DFT results

PET-OMat-S (machine-learned potential) gives TiRuNiSi3 [R3m, No. 160] (remark: without LO-TO splitting) a highest zone-center phonon frequency of 319 cm-1.
r2SCAN predicts that CSi5 [R32, No. 155] (-1% (0001) biaxial strain) has a volume of 16.0 Å³/atom.
r2SCAN-L gives Ca2SiTe4 [Imma, No. 74] (Imma chemical order, 62% hetero-pairs) a density of states within about 0.4 eV of the Fermi level of 0.299 states/eV per atom.
HISS gives SiTe [C2, No. 5] a calculated band gap of 1.07 eV. As measured, SiTe (amorphous) has an optical gap of 1.24 eV (mobility edge to mobility edge transition, pump-probe reflectivity).
r2SCAN gives RhSbS [Pmn21, No. 31] (uniaxial [100] strain of +1.5%) a lattice constant a of 3.873 Å, a lattice constant b of 4.945 Å, a lattice constant c of 6.066 Å, a density of 7.337 g/cm³, a mean distance to the nearest neighbour of 2.459 Å and a shortest distance from Sb to its first shell of neighbours of 2.521 Å. In experiments on unstrained RhSbS (pyrite-type derivative), the density is 7.79 g/cm³ (298 K, ordered, X-ray density).
r2SCAN predicts that Pb5CdSe3Te3 [P3m1, No. 156] has a hole mass (harmonic mean over directions) of 0.217 m_e.
r2SCAN predicts that Pd3Ge [Fm-3m, No. 225] has a formation energy of -0.29 eV/atom.
GAM gives a free-standing 2D crystal of ordered MoS1.5Te0.5 (remark: doubtful) a hole mass (harmonic mean over directions) of 2.018 m_e.
PBEsol gives LaMnSb2 [P4/nmm, No. 129] a density of states within about 0.2 eV of the Fermi level of 0.983 states/eV per atom and a largest spin moment on one atom of 3.283 μB.
SevenNet-0 (machine-learned potential) predicts that KBa2PtO6 [P4/mmm, No. 123] has an elastic constant C44 of 24.50 GPa, a Poisson's ratio (Hill average) of 0.300, a longitudinal speed of sound in a polycrystal of 4.357 km/s, a transverse speed of sound in a polycrystal of 2.329 km/s and an elastic Debye temperature of 307.4 K.
PBEsol predicts that Ga4B2As5Sb [P3m1, No. 156] has a lowest optical phonon at the zone centre (negative if imaginary) of 31.82 cm⁻¹.
PBEsol predicts that LaPd6Bi [P4/mmm, No. 123] has an elastic constant C33 of 192.1 GPa, an elastic constant C44 of 61.11 GPa, a Poisson's ratio (Hill average) of 0.344, a longitudinal speed of sound in a polycrystal of 4.201 km/s, a transverse speed of sound in a polycrystal of 2.050 km/s and an elastic Debye temperature of 264.8 K.